First-principles data

| crystal | case | theory | remark | core-level In 3d binding-energy shift (relative to its element's mean in the defect-free film) [eV] |
|---|---|---|---|---|
| amorphous InGaZnO4 cooled from the melt at 3 K/ps | In atom (with a share of the trapped electrons; neighbours O at 2.09, 2.13, 2.16, 2.23 and 2.38 Å; nearest metal In at 2.88 Å; 2.01 Å from the defect) at an O vacancy (charge 0; the missing O was bonded to 3 In; nearest metals In at 1.9 Å, In at 2.0 Å, In at 2.1 Å, Zn at 2.9 Å and Ga at 3.4 Å) | r²SCAN ΔSCF | not checked against measurements; a learned potential made the glass | -0.41 |